Computed values

Within r2SCAN meta-GGA, the CsKNaP(101̄0) surface [P3̄m1, no. 164] (9.0 Å slab) is found to have a nearest-neighbor distance averaged over all atoms of 3.055 angstrom, a film thickness (nucleus to nucleus) of 8.554 angstrom and a minimum interatomic distance of 2.667 angstrom.

A (100) film of LaAu3Al3 (about 9 Å thick (on the ordered crystal's own axes), with In for the outermost Al) was studied in GGA-PBEsol, where its nearest-neighbor distance averaged over all atoms equals 2.662 angstrom, its geometric thickness (center to center of the outermost atoms) equals 7.507 angstrom and its nearest-neighbour distance from a substitution site to the rest of the slab equals 2.724 angstrom.

the Hf₂RuSi₂(100) surface [P4/mbm, no. 127] (18.8 Å slab) was studied in r2SCAN meta-GGA, where its nearest-neighbor distance averaged over all atoms equals 2.536 angstrom, its film thickness (nucleus to nucleus) equals 17.76 angstrom and its minimum interatomic distance equals 2.412 angstrom.

Within r2SCAN meta-GGA, the (110) surface of V3Rh2 [I4/mmm] (8.3 Å film) is found to have a nearest-neighbor distance averaged over all atoms of 2.449 angstrom, a film thickness (nucleus to nucleus) of 6.281 angstrom and a minimum interatomic distance of 2.379 angstrom.

The (11-20) surface of Zr2Pd3NiAl2 [P3m1] (4.2 Å film) was studied in r2SCAN meta-GGA, where its nearest-neighbor distance averaged over all atoms equals 2.508 angstrom, its film thickness (nucleus to nucleus) equals 2.385 angstrom and its minimum interatomic distance equals 2.390 angstrom.

The (100) surface of Al5P3As2 [C2] (4.4 Å film) was studied in r2SCAN meta-GGA, where its nearest-neighbor distance averaged over all atoms equals 2.333 angstrom, its film thickness (nucleus to nucleus) equals 3.183 angstrom and its minimum interatomic distance equals 2.275 angstrom.

Within GGA-PBEsol, a thin film exposing the (110) face of WRh (around 8 Å thick, {100} surface in the parent cubic setting, substitutional Ir on the outermost Rh sites) is found to have a nearest-neighbor distance averaged over all atoms of 2.644 angstrom, a geometric thickness (center to center of the outermost atoms) of 5.646 angstrom and a nearest-neighbour distance from a substitution site to the rest of the slab of 2.633 angstrom.

the SrInN(100) surface [P4/nmm, no. 129] (7.7 Å slab) was studied in r2SCAN meta-GGA, where its nearest-neighbor distance averaged over all atoms equals 2.190 angstrom, its film thickness (nucleus to nucleus) equals 6.287 angstrom and its minimum interatomic distance equals 2.028 angstrom.

A two-dimensional (2D) nanosheet of YGaI₄ [C2/m, no. 12] (1L) was studied in r2SCAN+rVV10, where its nearest-neighbor distance averaged over all atoms equals 3.048 angstrom, its geometric thickness (center to center of the outermost atoms) equals 3.499 angstrom, its lattice parameter a equals 4.399 angstrom and its b equals 7.983 angstrom.

Within r2SCAN meta-GGA, the SrCaPtAl(112̄0) surface [R3m, no. 160] (12.9 Å slab) is found to have a nearest-neighbor distance averaged over all atoms of 2.757 angstrom, a film thickness (nucleus to nucleus) of 11.10 angstrom and a minimum interatomic distance of 2.394 angstrom.

Within r2SCAN meta-GGA, the Zr₂InAl(100) surface [I4/mmm, no. 139] (4.3 Å slab) is found to have a nearest-neighbor distance averaged over all atoms of 2.930 angstrom, a film thickness (nucleus to nucleus) of 2.487 angstrom and a minimum interatomic distance of 2.928 angstrom.

Within r2SCAN meta-GGA, the SrY₂Ni₄Ga₂(010) surface [C2/m, no. 12] (4.1 Å slab) is found to have a nearest-neighbor distance averaged over all atoms of 2.513 angstrom, a film thickness (nucleus to nucleus) of 2.893 angstrom and a minimum interatomic distance of 2.360 angstrom.

Within r2SCAN meta-GGA, the Ti₃InAl₂(110) surface [P4/mmm, no. 123] (4.0 Å slab) is found to have a nearest-neighbor distance averaged over all atoms of 2.760 angstrom, a film thickness (nucleus to nucleus) of 2.405 angstrom and a minimum interatomic distance of 2.717 angstrom.

Within GGA-PBEsol, a thin film exposing the (112̄0) face of LiBr (ca. 8 Å thick, outermost bromine exchanged for iodine) is found to have a nearest-neighbor distance averaged over all atoms of 2.541 angstrom, a geometric thickness (center to center of the outermost atoms) of 7.008 angstrom and a nearest-neighbour distance from a substitution site to the rest of the slab of 2.676 angstrom.

The (001) surface of BiMnO3 [Pnma] (10.8 Å film) was studied in r2SCAN meta-GGA, where its nearest-neighbor distance averaged over all atoms equals 1.984 angstrom, its film thickness (nucleus to nucleus) equals 9.813 angstrom and its minimum interatomic distance equals 1.858 angstrom.

the CoPdNi₃(112̄0) surface [R3m, no. 160] (7.6 Å slab) was studied in r2SCAN meta-GGA, where its nearest-neighbor distance averaged over all atoms equals 2.388 angstrom, its film thickness (nucleus to nucleus) equals 6.928 angstrom and its minimum interatomic distance equals 2.306 angstrom.

Within HSE06 hybrid DFT, the Sc₂In₃N₅(112̄0) surface [R3m, no. 160] (3.5 Å slab) is found to have a nearest-neighbor distance averaged over all atoms of 1.999 angstrom, a film thickness (nucleus to nucleus) of 2.176 angstrom and a minimum interatomic distance of 1.966 angstrom.

the Cu₂SiSeTe₂(010) surface [Cmc2₁, no. 36] (10.5 Å slab) was studied in r2SCAN meta-GGA, where its nearest-neighbor distance averaged over all atoms equals 2.408 angstrom, its film thickness (nucleus to nucleus) equals 7.400 angstrom and its minimum interatomic distance equals 2.220 angstrom.

Within r2SCAN meta-GGA, the HfTaSi₂C₄(112̄0) surface [P3m1, no. 156] (8.1 Å slab) is found to have a nearest-neighbor distance averaged over all atoms of 1.927 angstrom, a film thickness (nucleus to nucleus) of 7.237 angstrom and a minimum interatomic distance of 1.788 angstrom.

Within r2SCAN meta-GGA, the epsilon-Au₃In(001) surface (15.4 Å slab) is found to have a nearest-neighbor distance averaged over all atoms of 2.872 angstrom, a film thickness (nucleus to nucleus) of 13.62 angstrom and a minimum interatomic distance of 2.832 angstrom.

the Au₅Zn₄Al(110) surface [P4/mmm, no. 123] (8.9 Å slab) was studied in r2SCAN meta-GGA, where its nearest-neighbor distance averaged over all atoms equals 2.690 angstrom, its film thickness (nucleus to nucleus) equals 7.180 angstrom and its minimum interatomic distance equals 2.658 angstrom.

the La₂RhSn₄(110) surface [Amm2, no. 38] (4.8 Å slab) was studied in r2SCAN meta-GGA, where its nearest-neighbor distance averaged over all atoms equals 2.806 angstrom, its film thickness (nucleus to nucleus) equals 3.718 angstrom and its minimum interatomic distance equals 2.494 angstrom.

Within GGA-PBEsol, a thin film exposing the (100) face of Ba₂TaAs₃ (thickness ≈ 13 Å, indices referred to the ordered cell, Sb substituted for the outermost As) is found to have a nearest-neighbor distance averaged over all atoms of 2.828 angstrom, a geometric thickness (center to center of the outermost atoms) of 11.15 angstrom and a nearest-neighbour distance from a substitution site to the rest of the slab of 2.839 angstrom.

Within r2SCAN meta-GGA, the Sr₃In₄Al₂(010) surface [C2/m, no. 12] (9.7 Å slab) is found to have a nearest-neighbor distance averaged over all atoms of 3.008 angstrom, a film thickness (nucleus to nucleus) of 7.628 angstrom and a minimum interatomic distance of 2.744 angstrom.

Within r2SCAN meta-GGA, the ScAuAg(110) surface [P4/mmm, no. 123] (5.0 Å slab) is found to have a nearest-neighbor distance averaged over all atoms of 2.821 angstrom, a film thickness (nucleus to nucleus) of 2.484 angstrom and a minimum interatomic distance of 2.791 angstrom.

The (11-20) surface of SrCa2N2 [P-3m1] (7.9 Å film) was studied in HSE06 hybrid DFT, where its nearest-neighbor distance averaged over all atoms equals 2.344 angstrom, its film thickness (nucleus to nucleus) equals 6.021 angstrom and its minimum interatomic distance equals 2.268 angstrom.

the Ir₃Co(100) surface [I4/mmm, no. 139] (7.5 Å slab) was studied in r2SCAN meta-GGA, where its nearest-neighbor distance averaged over all atoms equals 2.592 angstrom, its film thickness (nucleus to nucleus) equals 5.621 angstrom and its minimum interatomic distance equals 2.577 angstrom.

The (110) surface of LaO [I-43m] (10.5 Å film) was studied in r2SCAN meta-GGA, where its nearest-neighbor distance averaged over all atoms equals 2.274 angstrom, its film thickness (nucleus to nucleus) equals 8.941 angstrom and its minimum interatomic distance equals 2.169 angstrom.

the CoCu₄Al₅(100) surface [C2/m, no. 12] (5.0 Å slab) was studied in r2SCAN meta-GGA, where its nearest-neighbor distance averaged over all atoms equals 2.373 angstrom, its film thickness (nucleus to nucleus) equals 4.534 angstrom and its minimum interatomic distance equals 2.267 angstrom.

The (110) surface of TaNb6Ru7 [C2/m] (8.5 Å film) was studied in r2SCAN meta-GGA, where its nearest-neighbor distance averaged over all atoms equals 2.579 angstrom, its film thickness (nucleus to nucleus) equals 7.689 angstrom and its minimum interatomic distance equals 2.476 angstrom.

the MgF₂(010) surface [Pbcn, no. 60] (11.1 Å slab) was studied in HSE06 hybrid DFT, where its nearest-neighbor distance averaged over all atoms equals 1.934 angstrom, its film thickness (nucleus to nucleus) equals 9.871 angstrom and its minimum interatomic distance equals 1.889 angstrom.

Within r2SCAN meta-GGA, the Sc₃AsTe(010) surface [P2₁/m, no. 11] (7.9 Å slab) is found to have a nearest-neighbor distance averaged over all atoms of 2.783 angstrom, a film thickness (nucleus to nucleus) of 6.305 angstrom and a minimum interatomic distance of 2.660 angstrom.